Calculated properties

Formula	Space group	Theory	Result
Ag$_3$(AsF$_6$)I$_2$	C2/m, No. 12	r2SCAN+rVV10 shifted to the HSE06 gap	energy at which direct absorption first reaches 1 per micrometre 4.11 eV; theoretical absorption onset energy minus bandgap 1.29 eV; energy at which direct absorption first reaches 10 per micrometre 4.65 eV; linear absorption coefficient (direct transitions, 589 nm) 0.00 per μm; ideal solar cell efficiency for a 0.5 μm thick absorber with direct absorption only 1.2 %
VPt$_3$Zn$_2$	P4/mmm, No. 123	r²SCAN	total magnetic moment per atom 0.00 μB per atom